We ran transition-state theory on r2SCAN+rVV10 on the reaction O-H* + Hf(NMe2)4 → O-Hf(NMe2)3* + HNMe2 (Hf(NMe2)4 = tetrakis(dimethylamido)hafnium) at a full inhibitor layer of (dimethylamino)trimethylsilane (bound by SiMe3(NMe2) + H* → SiC3H9* + C2H7N; 3.1 per nm²) on hydroxylated (-111) surface of monoclinic HfO₂ with terminal and bridging OH coverages of 2.3 and 2.3 nm⁻², respectively (1.31 nm² supercell, gas pressure 10 Pa) (remark: not checked against measurements; from a constrained structure, not a true saddle; with estimated vibrations) and found that its lg(k/s⁻¹) for the reaction starting from the adsorbed state, 250 °C is -35.6.